First-principles data

r²SCAN gives interstitial Br diffusion in wurtzite zinc oxide (path: the lowest for long-range travel, charge -1) (remark: a rival form or path lies close; not checked against measurements) a pressure derivative of the migration barrier, dE_m/dP of -5.5 Å³, a strain derivative of the migration barrier for biaxial strain in the (001) plane (tensile positive) of -30 meV/%, a lowest (signed) strain coefficient of the migration energy among orientations, under uniaxial tension along [100] of -25 meV/% and a highest change in migration barrier per unit tensile strain over all orientations, uniaxial stress along [100] of 25 meV/%.
RPBE//r²SCAN+rVV10 gives the reaction HF(g) → HF(surface, split or whole) on AlN(0001):F (3 F per 4 top Al) + 1.0 HF nm⁻² (simulation cell with a 1.00 nm² cross-section parallel to the surface) (remark: not checked against measurements; a rebuilt layer, which a real surface needn't reach; the polar slab has an unscreened field) an avg. reaction energy, zero to current coverage of -1.10 eV.
ωB97M-V/SMD//B3LYP-D4 with 12 explicit outer waters gives the reaction [Mn(H<sub>2</sub>O)<sub>6</sub>]³⁺ + H<sub>2</sub>PO<sub>4</sub>⁻ ⇌ [Mn(H<sub>2</sub>PO<sub>4</sub>)(H<sub>2</sub>O)<sub>5</sub>]²⁺ + H<sub>2</sub>O in aqueous solution (ligand, in any protonation state: phosphate) (remark: this method missed its lab check; the method's mean absolute error on like measurements is 2.5 log units) a log K for binding at 25 °C of 2.3 and a ΔG°_rxn(25 °C) of -13.3 kJ/mol.
r²SCAN-D4/SMD//B3LYP-D4 predicts that the aqueous-phase scission of the Si-O linkage by HF<sub>2</sub>⁻ in the Si(CH<sub>3</sub>)<sub>2</sub>(OH)-OSi(OH)<sub>3</sub> cluster representing an organosilicate low-κ dielectric (extra explicit waters: 3, etchant: 1 M, mechanism: direct (no adduct), path: alternative to the lowest found) (remark: this method missed its lab check) has a Gibbs free energy barrier at 25 °C (largest rise from the reactants or any preceding minimum) of 85.8 kJ/mol.
PBEsol ΔSCF on r²SCAN geometries gives Al on In's site next to Hf on In's site in bixbyite In2O3 (Ia-3) (charge +1, on the In site with 6 O at 2.18 Å and the In site with 6 O at 2.13 to 2.23 Å, atom: Hf with 6 O at 2.05 to 2.18 Å, part of the defect) (remark: such values missed their lab check, which had only other elements; the frozen core may make Hf's shifts 10 to 20% too large) a Hf 4f BE shift referenced to the hafnium-on-indium defect with charge +1 of -0.01 eV.
HSE06 on r²SCAN+rVV10 geometries gives layered hexagonal (held flat) AlN with Y on 8.33% of the cation sites (clamped to the wurtzite phase's (0001) plane at +1% biaxial strain, one quasi-random Al44Y4N48 cell) (remark: not checked against measurements) an E<sub>VBM</sub> − E<sub>VBM</sub>(wurtzite film), aligned at the anions of 1.25 eV and a conduction band minimum relative to that of the wurtzite film, aligned at the anions of 0.18 eV.
HSE06 on r²SCAN geometries predicts that an O atom (bonded to 3 Ga; 2.30 Å from the defect) at interstitial H (charge -1; as H on metal; nearest metals Ga at 1.7 Å, Ga at 1.8 Å, Ga at 2.7 Å, Ga at 3.2 Å and Ga at 3.2 Å) in amorphous ternary oxide containing indium and gallium in a mole ratio of 1 to 5 (remark: such values missed their lab check; a learned potential made the glass; usually not the lowest form at this charge) has a ¹⁷O C_Q of 5.80 MHz.
HSE06 ΔSCF on r²SCAN geometries predicts that an In atom (with a share of the trapped electrons; neighbours O at 2.14, 2.19, 2.24 and 2.38 Å; nearest metal Zn at 2.84 Å; 1.81 Å from the defect) at an O vacancy holding one H (charge -1; as H on metal; the missing O was bonded to 2 In and 2 Zn; nearest metals Zn at 1.8 Å, In at 1.8 Å, Zn at 2.3 Å, In at 2.3 Å and Zn at 3.3 Å) in amorphous ternary oxide containing indium and zinc in a mole ratio of 2 to 1 (remark: not checked against measurements; a learned potential made the glass; the structure isn't a minimum in HSE06; it may ionize in a larger cell; metals trap two of the electrons, and in HSE06 such forms are almost never as stable as charge +1; without the cell's charged background, about 0.2 eV higher per unit of positive charge) has an In 3d chemical shift in binding energy, referenced to the average of all In sites in the defect-free film of -0.62 eV.
TASK gives oxygen vacancy with incorporated nitrogen near the interface between amorphous Al<sub>2</sub>O<sub>3</sub> and the amorphous InGa<sub>3</sub>Zn<sub>2</sub>O<sub>8</sub> beneath it (0.8 Å into the a-InGa<sub>3</sub>Zn<sub>2</sub>O<sub>8</sub> from interface 2) (remark: one site in one model; shallow levels aren't counted; the passivant doesn't stay bonded at the defect; includes a wider rearrangement of the stack; a more oxidized form may be more stable) a thermodynamically stable charge state with E<sub>F</sub> at the valence band maximum of amorphous InGa<sub>3</sub>Zn<sub>2</sub>O<sub>8</sub> of 5 e.
harmonic transition-state theory on RPBE//rev-vdW-DF2 predicts that the CHCHCC(O)CH2CH2CC + O → CCHCC(O)CH2CH2CC + OH reaction with all species adsorbed on Ir(100) has a common logarithm of the rate constant of the forward reaction in s⁻¹ per site, at 200 °C and unit coverages of 4.1, a common logarithm of the rate constant of the forward reaction in s⁻¹ per site, at 300 °C and unit coverages of 5.6, a common logarithm of the rate constant of the forward reaction in s⁻¹ per site, at 400 °C and unit coverages of 6.7 and a log10 of the reverse rate coefficient in s⁻¹ per surface site at 300 °C, for unit coverages of the reacting species of 7.1.
r²SCAN+rVV10 gives the band of the O-H stretch of hydrogen-bonded OH bonded to two Hf (4 modes per cell) on hydroxylated (001) surface of monoclinic HfO<sub>2</sub> with 7.6 bridging OH groups per nm² (cell covering 1.1 square nanometres) an average length of the bonds undergoing the stretching vibration of 0.981 Å, a Cartesian harmonic force constant k coupling the two atoms along their bond of 40.6 eV/Å² and a H···O hydrogen-bond length of 1.96 Å.
LAK on r²SCAN geometries predicts that InAlP<sub>2</sub> in space group P-4m2 doped to 6.8×10²⁰ cm⁻³ with S on the P sublattice (3.12% of sites) (neutral dopants arranged periodically in an ordered alloy, fixed undoped r2SCAN cell, without spin-orbit interaction) (remark: not checked against measurements; the sampled k-points may miss some valleys) has a height of the Fermi level above the conduction band bottom of 0.230 eV.
HSE predicts that the Mn<sub>Si</sub> defect in 3C-silicon carbide (3C polytype, charge 0, spin 3/2, about Cs symmetry, nucleus: Si with 4 C at 1.88 to 1.89 Å, 3.08 Å from the atom with the most spin, mean of 2 alike) (remark: the isotropic part lacks core polarization) has a weakest principal silicon-29 hyperfine coupling of -8.83 MHz, a ²⁹Si hyperfine parameter A<sub>2</sub> (principal values ordered by magnitude) of -9.00 MHz and a largest-magnitude principal component of A(²⁹Si) of -11.2 MHz.
GGA-PBEsol predicts that a single Cu adatom on Al(111) with Ag in a quarter of its top layer (remark: not checked against measurements; the added element's arrangement is assumed) has an adatom migration barrier for hopping in the most favourable direction of 0.212 eV and an activation barrier for atomic exchange between the adatom and the surface layer of 0.514 eV.
HSE06 ΔSCF on r²SCAN geometries predicts that the Ga<sub>Zr</sub>–Cl<sub>O</sub> pair in monoclinic zirconia (P2<sub>1</sub>/c) (charge 0, on the O site with 3 Zr at 2.05 to 2.16 Å, atom: Cl with 1 Ga at 2.31 Å, 2 Zr at 2.49 to 2.53 Å and 7 O at 2.70 to 2.97 Å, part of the defect) (remark: such values missed their lab check, which had only other elements) has a Cl 2p BE shift referenced to the chlorine-on-oxygen defect with charge +1 of -0.40 eV.
LAK on r²SCAN geometries gives an In atom (bonded to 6 O at 2.12 to 2.19 Å) in amorphous ternary oxide containing indium and gallium in a mole ratio of 3 to 1 (melt-quench model no. 6, without defects) (remark: such values missed their lab check, which had only other elements; a learned potential made the glass) a quadrupole coupling constant C_Q of ¹¹⁵In of 98 MHz.
GGA-PBEsol gives the band of the symmetric Mo-N stretch of NH2 bonded to two Mo (2 modes per cell) at the reacting site after the step N2H4 → NH2* + NH2* (N2H4 dissociates at its N-N bond) on bare molybdenum (110) substrate (cell covering 1.1 square nanometres) (remark: the product may have lower forms) an average length of the bonds undergoing the stretching vibration of 2.159 Å.
B3LYP-D4/C-PCM gives the fourth transition state in the aqueous oxidation of the Zn-S bond of Zn(OH)(H2O)2-SH (a cluster model of ZnS) by Br2 (3 further explicit waters, etchant at 1 mol/L, multistep oxidation; at this point: Zn-S breaks) a length of the Zn–S bond to the leaving group of 3.023 Å and an imaginary-mode frequency ν<sub>i</sub> (magnitude) of 80 cm^-1.
LAK on r²SCAN geometries predicts that a Zn atom (bonded to 4 O at 1.90 to 2.09 Å) in a-In–Ga–Zn–O with cation ratio In:Ga:Zn = 1:1:4 (melt-quench model no. 5, without defects) (remark: such values missed their lab check; a learned potential made the glass) has an electric quadrupole interaction constant C_Q(⁶⁷Zn) of 42.8 MHz.
r²SCAN with HSE06 band edges predicts that the Ag<sub>Hf</sub> defect in ordered Hf<sub>0.5</sub>Zr<sub>0.5</sub>O<sub>2</sub> (P-1) (ordered phase of the alloy) has a zero-phonon line energy E<sub>ZPL</sub> for capture of a hole by the defect with charge -3 of 2.96 eV, an E<sub>rel</sub> (h⁺ capture at q = -3) of 0.92 eV, an average phonon energy ⟨ħω⟩ for hole trapping at a defect of charge -3 of 57 meV, a ΔE<sub>b</sub> (classical, nonradiative hole capture, q = -3) of 1.13 eV and a FWHM at room temperature of the luminescence from hole capture by a centre of charge -3 of 0.60 eV.
HSE06 ΔSCF on r²SCAN+rVV10 geometries gives a surface Cu atom (bonded to O, and to 2 C of the adsorbate; 0.4 Å below the adsorbate-free surface's top heavy atom) beside intact adsorbed Ru(EtCp)2 on pristine Cu<sub>2</sub>O(111) (coverage 0.81 × 10¹⁴ cm⁻²) (remark: its lab check passed, but had no case like this; another termination may be more stable; the surface is metastable, as it has a lower form; less sure for a transition metal in a compound) a copper 2p3/2 core-electron binding energy shift (ΔCEBE) from the same level in the substrate of 0.54 eV.
r²SCAN+rVV10 gives an Si2=N• dangling bond near the Si<sub>3</sub>N<sub>4</sub>/polar GaN interfaces (2.7 Å into the amorphous Si3N4 from interface 1, the Ga face, (0001), of GaN against Si3N4, total charge 0, reaction: N• + H2 → N-H + H) (remark: one path at one site in one model; not checked against measurements) a ΔE of reaction, isolated reactants to isolated products of 0.00 eV.
harmonic transition-state theory on optB88-vdW//rev-vdW-DF2 gives CH<sub>2</sub>CH(CH)O(a) → CH<sub>2</sub>CHO(a) + CH(a) on the platinum (111) surface (remark: the same calculation in rev-vdW-DF2 missed its lab check on barriers) a log10 k<sub>fwd</sub> (s⁻¹) at 200 °C of 7.7, a log10 k<sub>fwd</sub> (s⁻¹) at 300 °C of 8.7, a log10 k<sub>fwd</sub> (s⁻¹) at 400 °C of 9.5 and a log10 of the reverse rate coefficient in s⁻¹ per surface site at 300 °C, for unit coverages of the reacting species of -3.8.
r²SCAN with semicore states gives an In atom (bonded to 6 O at 2.08 to 2.60 Å) in a-In–Ga–Zn–O with cation ratio In:Ga:Zn = 10:1:1 (melt-quench model no. 6, without defects) (remark: such values missed their lab check, which had only other elements; a learned potential made the glass; the sign means little, as η is near 1) a quadrupole coupling constant C_Q of ¹¹⁵In of -216 MHz.